Computed values

Calculations on chalcopyrite MgSiP2 with a learned potential, harmonic, on a structure that the potential relaxed and DFT didn't yield a frequency of the softest zone-centre optic mode with a machine-learning interatomic potential (negative when imaginary) of 129 cm^-1, a MLIP highest zone-center phonon frequency without the non-analytical correction of 496 cm^-1, a lowest vibrational wavenumber among modes that double the unit cell (machine-learned force field, negative when imaginary) of 86 cm^-1, a frequency of the most unstable phonon mode with a machine-learned interatomic potential (negative, or 0 if all modes are stable) of 0 cm^-1, a maximum phonon frequency (machine-learning potential) of 538 cm^-1 and an average vibrational frequency calculated with a machine-learned force field of 302 cm^-1.
Calculations on orthorhombic K2CuAs (Cmcm) with a learned potential, harmonic, on a structure that the potential relaxed and DFT didn't yield a frequency of the softest zone-centre optic mode with a machine-learning interatomic potential (negative when imaginary) of 72 cm^-1, a MLIP highest zone-center phonon frequency without the non-analytical correction of 276 cm^-1, a lowest vibrational wavenumber among modes that double the unit cell (machine-learned force field, negative when imaginary) of 39 cm^-1, a frequency of the most unstable phonon mode with a machine-learned interatomic potential (negative, or 0 if all modes are stable) of 0 cm^-1, a maximum phonon frequency (machine-learning potential) of 285 cm^-1 and an average vibrational frequency calculated with a machine-learned force field of 120 cm^-1.